Calculated properties

| formula | symmetry | theory | remark | result |
|---|---|---|---|---|
| CdAs2P2 | P21/c, monoclinic | r2SCAN | the crystal is unstable | exothermicity of the O2 uptake reaction 6.59 eV per molecule |
| Na2GeP2 | Ibam, orthorhombic | r2SCAN | the crystal is unstable | exothermicity of the O2 uptake reaction 8.76 eV per molecule |
| AgCuS | Cmcm, orthorhombic | r2SCAN | - | exothermicity of the O2 uptake reaction 3.39 eV per molecule; first-step O2 uptake by mass 31.5 % |
| RaCd2As2 | P-3m1, trigonal | r2SCAN+rVV10 | - | exothermicity of the O2 uptake reaction 5.81 eV per molecule; first-step O2 uptake by mass 7.1 % |